Computed values

DFT (PBEsol) predicts that a sheet of CrI3 (+3% biaxial strain in its plane) has a computed band gap of 1.26 eV.
As measured, KCl (Fm-3m) has a band gap of 8.5 eV (NaCl structure, approximate value). GW (G0W0 from LDA) predicts that KCl has a computed band gap of 7.98 eV.
In the lab, WTe2 (1T') shows a band gap of 0.06 eV (monolayer, film, epitaxial, approximate, spin-orbit gap, STS and ARPES). hybrid DFT (HSE06) predicts that 2H-WTe2 [P63/mmc] has a computed band gap of 1.19 eV.
DFT (PBEsol) predicts that rhombohedral Hf$_3$MoN$_4$ [R$\bar{3}$m] (under an applied pressure of 1.5 GPa) has a computed band gap of 0.00 eV.